## 5-layer stack of BN in Ab Bc Cb Bc Ab stacking, stacking notation starts at the bottom, capitals mark anions
r2SCAN+rVV10 results
remark: not checked against measurements
energy of the conduction band bottom at M with the top-side vacuum level set to zero: -1.386 eV
CBM weight on layer 1 from the bottom: 6 %
CBM weight on layer 2 from the bottom: 23 %
CBM weight on layer 3 from the bottom: 42 %
CBM weight on layer 4 from the bottom: 23 %
CBM weight on layer 5 from the bottom: 6 %

## 5-layer stack of WSe2 in AbA BcB CaC AbA BaB stacking, stacking notation starts at the bottom, capitals mark anions
HSE06 on r2SCAN+rVV10 geometries results
remark: not checked against measurements
conduction band minimum at 0.53 of the way along Γ–K relative to the top vacuum level: -3.656 eV
CBM weight on layer 1 from the bottom: 22 %
CBM weight on layer 2 from the bottom: 36 %
CBM weight on layer 3 from the bottom: 26 %
CBM weight on layer 4 from the bottom: 12 %
CBM weight on layer 5 from the bottom: 4 %

## 5-layer stack of MoS2 in AbA BcB CaC AcA CbC stacking, stacking notation starts at the bottom, capitals mark anions
rev-vdW-DF2 with spin-orbit coupling results
remark: not checked against measurements
conduction band minimum at 0.53 of the way along Γ–K relative to the top vacuum level: -4.697 eV
CBM weight on layer 1 from the bottom: 28 %
CBM weight on layer 2 from the bottom: 37 %
CBM weight on layer 3 from the bottom: 24 %
CBM weight on layer 4 from the bottom: 10 %
CBM weight on layer 5 from the bottom: 2 %

## a 5-layer stack of WS2 in AbA BcB CbC BaB AcA stacking, sites lettered from the bottom, anions in capitals
r2SCAN+rVV10 results
remark: not checked against measurements
conduction band minimum at 0.53 of the way along Γ–K relative to the top vacuum level: -4.176 eV
CBM weight on layer 1 from the bottom: 16 %
CBM weight on layer 2 from the bottom: 34 %
CBM weight on layer 3 from the bottom: 35 %
CBM weight on layer 4 from the bottom: 12 %
CBM weight on layer 5 from the bottom: 2 %